Computed values

r2SCAN predicts that W_Al substitutional defect at the coincidence-site interface of Al<sub>3</sub>Sc(111) and Ta-terminated WC-structured TaN(0001) (one solute atom per 0.87 nm², matched at 1:4 surface cells, rotated by 0°, TaN strained by -1.6% and -1.6%) (remark: not checked against measurements; an idealized interface, with no sites tried inside the TaN; the host has moments that may be an artifact; the conductor would break within itself first) has a bulk-to-free-surface segregation energy of a substitutional solute, bulk Al<sub>3</sub>Sc to Al<sub>3</sub>Sc fracture surface (negative ⇒ segregation favoured) of 0.07 eV.
r2SCAN predicts that Mn replacing Sc at the coincidence interface between Al<sub>3</sub>Sc(111) and Ru(0001) (one solute atom per 0.87 nm², matched at 3:13 surface cells, rotated by 16.1°, Ru strained by 2.7% and 2.7%) (remark: not checked against measurements; an idealized interface, with no sites tried inside the Ru; the conductor would break within itself first) has a bulk-to-free-surface segregation energy of a substitutional solute, bulk Al<sub>3</sub>Sc to Al<sub>3</sub>Sc fracture surface (negative ⇒ segregation favoured) of -0.55 eV.